First-principles data

| formula | space group | system | functional | remark | result |
|---|---|---|---|---|---|
| amorphous In-Ga-Zn oxide (In:Ga:Zn = 10:1:1) | - | O atom (bonded to 2 In and 1 Ga; 2.83 Å from the defect) at an O vacancy holding one H (charge +1; as H on metal; the missing O was bonded to 3 In and 1 Ga; nearest metals Ga at 1.9 Å, In at 2.3 Å, In at 2.5 Å, In at 2.8 Å and In at 3.5 Å) | r2SCAN | not checked against measurements; a learned potential made the glass; without the cell's charged background, about 0.2 eV higher per unit of positive charge; with the core hole its sign may differ | O 1s binding energy shift without final-state effects, relative to the O average in the defect-free film 0.09 eV; initial-state oxygen 1s core-electron binding energy minus that of the same atom without the defect 0.06 eV |
| product complex of the gas-phase protolysis Rh(acac)(cod) + (CH3)3CNH2 → Rh((CH3)3CNH)(cod) + Hacac | - | singlet; Hacac: acetylacetone (enol), acac: acetylacetonate, cod: 1,5-cyclooctadiene | ωB97X-D3(BJ) | - | H–O distance (bond formed in the reaction) 1.00 Å; Mayer bond order for the hydrogen–oxygen bond established in the course of the reaction 0.89 |
| HfO2/SiO2:N/Si(001) | - | Hf atom (bonded to 5 O at 1.89 to 2.25 Å; 3.3 Å into the amorphous HfO2 from the SiO2/HfO2 interface nearest the channel's lower face) in a stack | HSE06 ΔSCF | atoms' shifts narrowly missed their lab check; one small model of the interface; a final state kept from drawing electrons into an empty level; the frozen core made Hf's shifts 21% too large in test molecules | core-level shift (CLS) of Hf 4f from its mean binding energy at interior sites of the amorphous HfO2 0.24 eV |
| diffusion of subsurface N toward the Al-terminated Al3Ti(110) surface | - | adsorbed nitrogen at 5.7 atoms per nm² (4 per cell), only the most loosely bound atom below the surface, moving from its most favorable site between 2.15 and 5 Å deep to the most favorable one at most 2.15 Å deep | rev-vdW-DF2 | not checked against measurements; a lower route may have been missed | zero-point-exclusive overall barrier height 0.87 eV; change in the energy barrier on including zero-point energy -0.02 eV; preexponential factor A at 300 °C 6.4e+12 s⁻¹ |
| β-Si3N4 | P6_3/m | silicon–germanium defect pair (Si_N–Ge_Si), charge +2, spin 1/2, on the N site with 3 Si at a mean 1.74 Å, about Cs symmetry, nucleus: N with 3 Si at 1.72 to 1.74 Å, 3.99 Å from the atom with the most spin, mean of 2 alike | r2SCAN on HSE06 geometries | - | quadrupolar coupling constant CQ for nitrogen-14 -2.25 MHz; Voronoi spin population of the atom 0.009 electrons |
| rock salt AlN with Mg on 4.17% of the cation sites and Ge on 4.17% of the cation sites | - | stress-free, one quasi-random Al44Mg2Ge2N48 cell | PBEsol | not checked against measurements | cell length a 4.062 Å |
| amorphous In-Ga-Zn oxide (In:Ga:Zn = 5:1:6) | - | O atom (bonded to 1 In and 3 Zn at 1.96 to 2.16 Å), defect-free, quenched sample 7 | HSE06 on r2SCAN geometries | such values missed their lab check; a learned potential made the glass | ¹⁷O quadrupole coupling constant (C_Q) -2.50 MHz |
| clean Si0.25Ge0.75(001)(2×1) | - | band of the rock of CH3 bonded to Si (mixed with the wag of SiH2 bonded to C and Si; 2 modes per cell) at the reacting site after the step SiH3CH3(g) → SiH2CH3* + H* (at the two atoms of one dimer (bare Si and bare Si)), 2.5 nm² surface cell | PBEsol | not checked against measurements; the product may have lower forms; rough, from few k-points | absolute IR intensity A per cell (E ∥ surface, both directions summed) 210 km/mol |
| reaction Co(EtCp)2* → Co(cyclo[C(CHCH3)CHCHCHCH])(EtCp)* + H* on Si-terminated CoSi2(111) precovered with 5.4 Cl per nm² | - | supercell area of 1.49 nm² | RPBE//rev-vdW-DF2 | - | saddle-point energy with respect to the gaseous reactant -0.08 eV; coverage-induced shift of the transition-state energy from its clean-surface value, both relative to the gas phase -1.11 eV |
| SiO2/GaN stack with interfaces on the polar GaN faces | - | N atom (bonded to 4 Ga at 1.87 to 1.98 Å; 2.0 Å from the defect's centre; 1.6 Å into the GaN from the interface at the Ga face (0001) of GaN) at a Ga dangling bond (backed by three N) (charge 0; spin moment 1 μB; 0.7 Å into the GaN from the interface at the Ga face (0001) of GaN) in a stack | HSE06 ΔSCF | atoms' shifts narrowly missed their lab check; one small model of the interface; the mean of any spin-split line | N 1s BE shift vs. the same atom without the defect -0.08 eV |
| baddeleyite (ZrO2) | - | niobium–nitrogen defect pair (Nb_Zr–N_O), charge +1, spin 1/2, on the O site with 3 Zr at a mean 2.09 Å, about C1 symmetry, nucleus: Zr with 6 O at 2.06 to 2.25 Å and 1 N at 2.19 Å, 2.19 Å from the atom with the most spin | PBEsol on HSE06 geometries | hardly checked against measurements for such a metal; this charge is never the stable one; the isotropic part lacks core polarization | axial hyperfine parameter b of ⁹¹Zr (defined by A∥ = a + 2b) -1.08 MHz |
| adsorbate-free W(110) | - | N atom (bonded to C and N, and to 2 W of the surface) of intact adsorbed benzotriazole, adsorbed at a surface density of 0.88 × 10¹⁴ per cm² | r2SCAN ΔSCF on r2SCAN+rVV10 geometries | not checked against measurements | core-level N 1s binding-energy shift (relative to N bonded to N and C in gaseous benzotriazole, after adding the adsorbate-free surface's work function) -0.69 eV; initial-state part of the N 1s shift (relative to N bonded to N and C in gaseous benzotriazole, after adding the adsorbate-free surface's work function) 2.73 eV; final-state (screening) part of the N 1s shift (relative to N bonded to N and C in gaseous benzotriazole, after adding the adsorbate-free surface's work function) -3.42 eV |
| otherwise bare Y2O3(111) slab in the bixbyite structure carrying 3.1 adsorbed HBr per nm² | - | removal of one surface atom as H2O(g), 1.94 nm² supercell | r2SCAN+rVV10 | not checked against measurements; a rebuilt layer, which a real surface needn't reach; an upper bound | removal energy at the easiest site found, with any ligands taken from the surface 2.01 eV |
| amorphous In-Ga-Zn-O (In:Ga:Zn = 2:1:3) | - | O atom (bonded to 1 In and 3 Zn; to 4 Zn without the defect; 3.55 Å from the defect) at an O vacancy (charge +2; the missing O was bonded to 1 Ga and 2 Zn; nearest metals Zn at 2.0 Å, Ga at 2.4 Å, Zn at 2.7 Å, Zn at 2.8 Å and Ga at 3.3 Å) | r2SCAN | not checked against measurements; a learned potential made the glass; includes a lasting rearrangement of the glass; without the cell's charged background, about 0.2 eV higher per unit of positive charge; with the core hole its sign may differ | O 1s binding energy shift without final-state effects, relative to the O average in the defect-free film 0.04 eV; initial-state oxygen 1s core-electron binding energy minus that of the same atom without the defect 0.29 eV |
| baddeleyite-type HfO2 | - | vacancy–tungsten defect pair (V_O–W_Hf), charge 0, spin 1, on the O site with 4 Hf at a mean 2.20 Å, about C1 symmetry, nucleus: O with 2 Hf at 2.04 to 2.10 Å and 1 W at 2.06 Å, 2.06 Å from the atom with the most spin | HSE06 | - | ¹⁷O isotropic hyperfine coupling constant 1.56 MHz; A_dip(¹⁷O) (A∥ = A_iso + 2A_dip) -3.29 MHz; oxygen-17 quadrupole coupling constant (QCC) -2.69 MHz; quadrupolar asymmetry parameter ηQ 0.36; Voronoi spin population of the atom 0.093 electrons; atomic p spin population ρp (PAW sphere) 0.030 electrons |
| polar orthorhombic (Pca21) ZrO2 with uncompensated vacancies on 3.12% of the O sites | - | (111) film at -2% biaxial strain, Zr32O62 cell, lowest unconstrained path found for polarization reversal in 32 formula units | r2SCAN+rVV10 | not checked against measurements; the path passes a structure below both polar states; a path that begins at a vacancy wasn't tried | energy barrier for polarization reversal 21.1 meV per formula unit |